Calculated properties

Compound, Symmetry, Theory, Refractive index, Birefringence
Nd2W2O7(TeO3)2, P-1, "r2SCAN, of the electrons alone, at long wavelengths", 2.077, 0.109